Calculations on iron-cobalt-phosphorus amorphous alloy (69 at.% Fe, 7 at.% Co and 24 at.% P) with r2SCAN (remark: a learned potential made the glass) yield a harmonic heat capacity (500 K) of 0.479 J/(g K) and a harmonic heat capacity (600 K) of 0.484 J/(g K). With r2SCAN, we obtain for nickel-aluminum-niobium-tungsten amorphous alloy (59 at.% Ni, 22 at.% Al, 12 at.% Nb and 7 at.% W) (remark: a learned potential made the glass; some cells are partly ordered) a Kubo-Greenwood resistivity at 300 K of 158 μΩ cm. With r2SCAN+rVV10, we obtain for amorphous germanium-antimony-tellurium (30 at.% Ge, 18 at.% Sb and 52 at.% Te) (remark: a learned potential made the glass) a harmonic heat capacity (100 K) of 0.184 J/(g K), a harmonic heat capacity (150 K) of 0.205 J/(g K), a harmonic heat capacity (200 K) of 0.214 J/(g K), a harmonic heat capacity (250 K) of 0.218 J/(g K), a harmonic heat capacity (300 K) of 0.221 J/(g K) and a harmonic heat capacity (400 K) of 0.223 J/(g K). Calculations on a-Ga-Ge-Si-O (cation ratio Ga:Ge:Si = 52:28:20) with r2SCAN+rVV10 (remark: a learned potential made the glass) yield a mean Born charge (Ga) of 2.89 e, a mean Born charge (Ge) of 3.34 e, a mean Born charge (O) of -1.78 e and a mean Born charge (Si) of 3.28 e.